First-principles data

CH3N(C)CHCH2 on the Al/Co-terminated (110) surface of CoAl was studied in optB88-vdW//rev-vdW-DF2 (remark: the same calculation in rev-vdW-DF2 missed its lab check), where its ΔE_form with CH4, NH3 and H2 gases as the energy reference equals 3.85 eV.